{"formula": "rhombohedral RbHf₂Zr₂N₅", "sg": "R3m", "xc": "DFT-r2SCAN", "shear elastic modulus [GPa]": 102, "Young's modulus E [GPa]": 257}
{"formula": "half-Heusler HfPdSn", "xc": "r2SCAN+rVV10", "shear elastic modulus [GPa]": 66, "Young's modulus E [GPa]": 172}
{"formula": "triclinic B₉C₂N₉", "sg": "P1", "xc": "r2SCAN+rVV10", "shear elastic modulus [GPa]": 103, "Young's modulus E [GPa]": 251}
{"formula": "tetragonal MgZnO₂", "sg": "P4/mmm", "xc": "DFT-r2SCAN", "shear elastic modulus [GPa]": 103, "Young's modulus E [GPa]": 259}
{"formula": "rhombohedral KGd(CO₃)₂", "sg": "R3̄", "xc": "DFT-r2SCAN", "shear elastic modulus [GPa]": 18, "Young's modulus E [GPa]": 47}
{"formula": "monoclinic YMgF₅", "sg": "C2/c", "xc": "DFT-PBEsol", "shear elastic modulus [GPa]": 39, "Young's modulus E [GPa]": 102}
{"formula": "orthorhombic NaTlCu₁₂Al₁₆Th₂O₄₈", "sg": "Cmmm", "xc": "DFT-r2SCAN", "shear elastic modulus [GPa]": 138, "Young's modulus E [GPa]": 344}
{"formula": "monoclinic K₄Sc₁₄S₂₁", "sg": "C2/m", "xc": "DFT-PBEsol", "shear elastic modulus [GPa]": 29, "Young's modulus E [GPa]": 73}
{"formula": "trigonal Co₈NiCu₆", "sg": "P3m1", "xc": "DFT-r2SCAN", "shear elastic modulus [GPa]": 81, "Young's modulus E [GPa]": 213}
{"formula": "Ti6NiPd", "sg": "Pm-3", "xc": "DFT-r2SCAN", "shear elastic modulus [GPa]": 44, "Young's modulus E [GPa]": 120}
{"formula": "Ba21OSe6S8F12", "sg": "P-31m", "xc": "DFT-r2SCAN", "shear elastic modulus [GPa]": 24}
{"formula": "orthorhombic RbAcSiO₄", "sg": "Pnma", "xc": "DFT-r2SCAN", "shear elastic modulus [GPa]": 34, "Young's modulus E [GPa]": 91}
{"formula": "monoclinic Sc₄Zr₂Cu₈Be₁₂Zn₃", "sg": "C2/m", "xc": "DFT-r2SCAN", "shear elastic modulus [GPa]": 91, "Young's modulus E [GPa]": 217}
{"formula": "monoclinic Rh₂TiIn", "sg": "C2/m", "xc": "DFT-PBEsol", "shear elastic modulus [GPa]": 74, "Young's modulus E [GPa]": 198}
{"formula": "CuSiO3", "sg": "P-1", "xc": "r2SCAN+U+rVV10", "shear elastic modulus [GPa]": 43, "Young's modulus E [GPa]": 111}
{"formula": "Nb16CuGe4C8Se8", "sg": "R3m", "xc": "DFT-r2SCAN", "shear elastic modulus [GPa]": 37, "Young's modulus E [GPa]": 99}
{"formula": "rhombohedral Sr₃Mg₂As₂Se₂", "sg": "R3̄m", "xc": "r2SCAN+rVV10", "shear elastic modulus [GPa]": 36, "Young's modulus E [GPa]": 86}
{"formula": "tetragonal ScNi₂P₂", "sg": "I4/mmm", "xc": "DFT-r2SCAN", "shear elastic modulus [GPa]": 84, "Young's modulus E [GPa]": 216}
{"formula": "monoclinic Li₄Ca₃Ge₂N₆", "sg": "C2/m", "xc": "DFT-r2SCAN", "shear elastic modulus [GPa]": 81, "Young's modulus E [GPa]": 192}
{"formula": "MnIn2I4", "sg": "I-42m", "xc": "r2SCAN+U+rVV10", "shear elastic modulus [GPa]": 4, "Young's modulus E [GPa]": 11}
{"formula": "orthorhombic Ba₄CrGeS₈", "sg": "Pmc2₁", "xc": "DFT-r2SCAN", "shear elastic modulus [GPa]": 15, "Young's modulus E [GPa]": 40}
{"formula": "FeCo4Al3", "sg": "Im-3m", "xc": "DFT-r2SCAN", "shear elastic modulus [GPa]": 96, "Young's modulus E [GPa]": 249}
{"formula": "hexagonal Si₃N₄", "sg": "P6₃/m", "xc": "DFT-r2SCAN", "shear elastic modulus [GPa]": 110, "Young's modulus E [GPa]": 276, "measured": "Si3N4 (phase not stated): shear modulus = 123 GPa (isotropic average), Young's modulus = 310 GPa (bulk ball)"}
{"formula": "orthorhombic MnGeO₄", "sg": "Cmmm", "xc": "r2SCAN+U", "shear elastic modulus [GPa]": 139, "Young's modulus E [GPa]": 352}
{"formula": "monoclinic V₃Ni₉Cu₄", "sg": "P2₁/m", "xc": "DFT-r2SCAN", "shear elastic modulus [GPa]": 91, "Young's modulus E [GPa]": 239}
{"formula": "hexagonal WSi₂N₄", "sg": "P6̄m2", "xc": "DFT-r2SCAN", "shear elastic modulus [GPa]": 70, "Young's modulus E [GPa]": 172}
{"formula": "ZrSiSe", "sg": "P4/nmm", "xc": "DFT-PBEsol", "shear elastic modulus [GPa]": 81, "Young's modulus E [GPa]": 197}
{"formula": "triclinic CaLaTaO₄F₂", "sg": "P1̄", "xc": "DFT-r2SCAN", "shear elastic modulus [GPa]": 51, "Young's modulus E [GPa]": 132}
{"formula": "CsAlTiO4", "sg": "Pna21", "xc": "r2SCAN+rVV10", "shear elastic modulus [GPa]": 21, "Young's modulus E [GPa]": 53}
{"formula": "La2WO6", "sg": "C2/c", "xc": "DFT-r2SCAN", "shear elastic modulus [GPa]": 31, "Young's modulus E [GPa]": 83}
{"formula": "tetragonal NiRu₄Al₅", "sg": "P4/m", "xc": "DFT-r2SCAN", "shear elastic modulus [GPa]": 115, "Young's modulus E [GPa]": 292}
{"formula": "CsCa8Ga9Ta2Si6TeO42", "sg": "C2", "xc": "DFT-PBEsol", "shear elastic modulus [GPa]": 39, "Young's modulus E [GPa]": 104}